Calculated properties

r²SCAN+rVV10 predicts that O3 adsorbed on bare zinc-blende ZnS(110) (coverage 0.82 per nm², intact) (remark: at best metastable, as a reacted form is lower in r2SCAN+rVV10) has a shortest bond from adsorbate O to surface Zn of 2.06 Å and a largest O-O bond length change, adsorbed minus free molecule of 0.073 Å.

optB88-vdW//rev-vdW-DF2 gives MoO2(acac)2 adsorbed on Mo(321) precovered with 5.4 CO per nm² (1.67 nm² cell, acac: acetylacetonate) (remark: the same calculation in rev-vdW-DF2 missed its lab check on clean surfaces; an adsorbed state may be short-lived) an E_ads − E_ads(clean surface), positive if weaker of 1.93 eV.

HSE06 on r²SCAN geometries predicts that an H atom (neighbours In at 1.86 Å (which has 4 O), In at 1.94 Å (4 O); nearest O at 2.80 and 2.86 Å) at an O vacancy holding one H (charge -1; as H on metal; the missing O was bonded to 4 In; nearest metals In at 2.0 Å, In at 2.4 Å, Zn at 2.6 Å, In at 2.8 Å and In at 2.8 Å) in a-In–Ga–Zn–O with cation ratio In:Ga:Zn = 10:1:1 (remark: such values missed their lab check, which had only other elements; a learned potential made the glass; it may ionize in a larger cell; metals trap two of the electrons, and in HSE06 such forms are almost never as stable as charge +1; includes a lasting rearrangement of the glass) has a C_Q(²H) of 0.069 MHz and an asymmetry ηQ of the quadrupole coupling tensor of 0.13.

r²SCAN+rVV10 predicts that Tb-doped polar orthorhombic Hf₀.₅Zr₀.₅O₂ (Pca2₁) with Tb on 6.25% of cation sites and charge-compensating vacancies on 1.56% of O sites (zero external stress, single Hf₁₅Zr₁₅Tb₂O₆₃ SQS cell, concerted ferroelectric switching via tetragonal geometry) (remark: not checked against measurements) has an activation barrier for ferroelectric switching of 48.5 meV per formula unit, an energy of the polarization-reversed state with respect to the starting state, for a fixed dopant arrangement of 19.7 meV per formula unit and a spontaneous polarisation along c, taken as half the switched charge of 48.8 μC/cm2.

PBEsol on r²SCAN geometries gives the Nb_Si defect in Mo₃Si in Pm-3n, No. 223 (remark: not checked against measurements) a defect formation energy of dissolved Nb, chemical potentials fixed by bulk Nb and bulk Si of 2.43 eV.

r2SCAN meta-GGA gives gallium substituting for hafnium near the interface of amorphous HfO₂ on amorphous InGaZn₄O₇ (within a-HfO₂, 3.8 Å beyond interface 1, first shell of 7 O) (remark: one site in one model; a metastable level in HSE06; includes a wider rearrangement of the stack; involves a charge at which the stack's own anions bond to each other; not converged with the cell's size; its depth differs with its charge; the same calculation in HSE06 missed its lab check) a defect level (+1/0) above EV of a-InGaZn₄O₇ of 0.82 eV.

ωB97M-V/SMD//B3LYP-D4 gives the aqueous cleavage of the B-O bond of B(OH)F-OSi(OH)3 (a cluster model of borosilicate glass) by F⁻ with NH4⁺ (explicit solvation by 3 extra waters, 1 molar etchant in preassociated form, associative channel) (remark: this method missed its lab check) an electronic energy of the reactant complex relative to the isolated reactants of -58.3 kJ/mol, a TS1 electronic energy relative to the free reactants (B-F bond forms) of -58.6 kJ/mol, an electronic energy of formation of the first intermediate (adduct) from the isolated reactants of -105.8 kJ/mol, a relative electronic energy of TS2 (H transfer, separated reactants as zero) of -39.6 kJ/mol, a ΔE_elec of INT2 (adduct) vs. separated reactants of -41.1 kJ/mol and a ΔE_elec of the product complex vs. separated reactants of -92.6 kJ/mol.

r²SCAN on HSE06 geometries gives the Re_Ga defect in GaN (charge +2, spin 1, about C3v symmetry, nucleus: Ga with 4 N at 1.93 to 2.03 Å, 3.27 Å from the atom with the most spin, mean of 3 alike) a ⁶⁹Ga quadrupole coupling constant of 25.8 MHz and a site spin magnetisation (Voronoi-cell integration) of 0.015 electrons.